Simulation summary

* YRbO2 (R-3m), Mg_Y: r²SCAN with HSE06 band edges 300 K emission peak width (FWHM) for capture of a CBM electron by the 0 charge state 0.67 eV
* WOF4 (I4), interstitial H: r²SCAN+rVV10 with HSE06 band edges (remark: further charges may be stable) emission bandwidth at 300 K for hole capture by a center of charge 0 0.71 eV
* CuBi2KS4 (Cmc21), V_S, position 4a, x/a = 0, y/b = 0.43, z/c = 0.01: r²SCAN with HSE06 band edges (remark: further charges may be stable) emission bandwidth at 300 K for hole capture by a center of charge 0 0.38 eV
* AlGaAg2S4 (I-4), Cr_Ga: r²SCAN with HSE06 band edges 300 K emission peak width (FWHM) for capture of a CBM electron by the +1 charge state 0.34 eV